When BaPbSi2O6 [Cmcm, #63] is calculated with r2SCAN + spin-orbit coupling, the valence-band spin splitting Δv is 0.00 meV, the valence-band spin-splitting strength αv is 0.00 eV Å, the conduction-electron spin splitting is 0.00 meV and the spin-splitting coefficient αCB is 0.00 eV Å.
We ran r2SCAN+rVV10 on SrSeS2 [C2/c] and found that its n-type DOS effective mass is 0.58 m_e, its 300 K effective density of conduction-band states NC is 1.1e+19 per cm³, its energy separation to the next conduction band is 0.17 eV, its mh* is 2.1 m_e, its hole density-of-states effective mass is 5.0 m_e and its NV (300 K) is 2.8e+20 per cm³.